Simulation summary

We ran AM05 on a neutral tantalum vacancy (V_Ta) in Ti₃TaC in C2/m (30-atom supercell, referenced to the pure elements) (remark: doubtful: it includes the strain energy of another functional's geometry) and found that its defect formation energy is 2.64 eV.